Simulation summary

Task: estimate the DFT (PBEsol) result for Mg2CdZnO4 [P4/mmm] (+2% biaxial strain in the (110) plane) (remark: doubtful: the gap is so narrow that the bands may be crossed or inverted).
Answer: calculated band gap E_g 0.1 eV